First-principles data

The (100) face of Ti<sub>2</sub>Cu (#139) (7.2 Å thin film) was studied in DFT-r2SCAN, where its workfunction equals 3.49 eV.

Within DFT-PBEsol, the (11-20) face of Co<sub>2</sub>PtNi<sub>2</sub> (#160) (6.4 Å thin film) is found to have a calculated band gap E<sub>g</sub> of 0.00 eV.

Within DFT-PBEsol, RuCoSi<sub>2</sub> (#4) is found to have an atomic volume of 11.9 Å³ per atom.

A sheet of Cu4SO3 was studied in DFT-PBEsol (remark: doubtful), where its formation enthalpy equals -0.25 eV per atom.

A 2D slab of cobalt ditelluride (#164) (3 ML) was studied in DFT (LDA), where its density of states within about 0.2 eV of the Fermi energy equals 0.582 states/eV per atom.

Within DFT-PBEsol, the (100) face of ordered Ga<sub>0.2</sub>Al<sub>0.8</sub>As (#44) (8.0 Å thin film) is found to have a mean nearest-neighbor separation of 2.441 Å, a slab thickness between the outermost nuclei of 6.550 Å and a minimum distance between any two atoms of 2.429 Å.

Within DFT-PBE, Ag substituting for Ni in FeNi4 (C2/m) (1 in 24) is found to have a substitutional energy of 1.15 eV.

LaNi<sub>4</sub>Al (#187) was studied in DFT-r2SCAN, where its density of states within about 0.4 eV of the Fermi energy equals 0.635 states/eV per atom.

Bi incorporated on the Zr sublattice in ordered Hf<sub>0.5</sub>Zr<sub>0.5</sub>O<sub>2</sub> (#65) (1 out of 4) was studied in DFT-PBE (remark: doubtful: it includes the strain energy of another functional's geometry), where its substitutional energy equals 8.02 eV.

Within DFT (LDA), zinc selenide is found to have a birefringence Δn (n<sub>e</sub> − n<sub>o</sub>) of 0.000.

The (11-20) face of CdMgSSe (#156) (8.3 Å thin film) was studied in DFT-PBEsol, where its electron affinity χ equals 3.98 eV.

ZrSn<sub>3</sub>S<sub>8</sub> (#12) was studied in HSEsol, where its calculated largest energy gap near the Fermi level equals 0.816 eV and its calculated E<sub>gap</sub> (HOMO-LUMO) equals 0.816 eV.

Within DFT-HSE06, the (100) face of titanium dioxide (anatase) (3.8 Å thin film) is found to have an electron affinity χ of 4.27 eV. Experimentally, TiO2 (anatase, I41/amd) has an electron affinity of 4.1 eV (conduction band minimum relative to vacuum).

Within r²SCAN+D3(BJ), a 2D slab of ordered Hf<sub>0.5</sub>Zr<sub>0.5</sub>Se<sub>2</sub> (#13) (1 ML) is found to have a mean nearest-neighbor separation of 2.670 Å, a vertical distance between the top and bottom atoms of 3.125 Å, a lattice parameter a of 6.530 Å and a lattice constant b of 7.558 Å.

Within DFT (LDA), LuNbS6 (Pm) is found to have a calculated band gap E<sub>g</sub> of 0.00 eV.

The (010) surface of LiInSe2 (Pna21) (8.6 Å film) was studied in DFT-PBE, where its electron affinity χ equals 4.17 eV.

A (110) surface slab of iron rhodium (about 11 Å thick, with zirconium in place of the outermost iron) was studied in DFT-PBE, where its calculated band gap E<sub>g</sub> equals 0.00 eV.

ordered Ge<sub>0.75</sub>Si<sub>0.25</sub> (#8) was studied in DFT-r2SCAN, where its atomic volume equals 22.0 Å³ per atom.

Within DFT-PBE, ordered SnS<sub>0.4</sub>Se<sub>0.6</sub> (#12) is found to have a lattice parameter a of 7.301 Å, a lattice constant b of 4.231 Å and a c-axis length of 17.41 Å.

Within MACE-MPA-0 (machine-learned potential), InAuNiSn (#156) is found to have a compression modulus of 83 GPa.

Within DFT (LDA), P substituting for Ge in Si2CGe (P3m1) (1 in 9) is found to have a density of states within about 0.4 eV of the Fermi energy of 0.209 states/eV per atom.

Sc<sub>2</sub>TiSiO<sub>7</sub> (#8) was studied in DFT-PBE, where its lattice parameter a equals 6.465 Å, its lattice constant b equals 8.772 Å, its c-axis length equals 5.002 Å, its ρ equals 3.326 g/cc, its mean nearest-neighbor separation equals 1.790 Å and its β (conventional cell) equals 102.1 degrees.

Within DFT-r2SCAN, Fe<sub>3</sub>Co<sub>2</sub>Ni<sub>7</sub> (#10) is found to have an atomic volume of 10.9 Å³ per atom.

Within DFT-r2SCAN, the (0001) face of AuInSn (#166) (7.6 Å thin film) is found to have a density of states within about 0.2 eV of the Fermi energy of 0.505 states/eV per atom.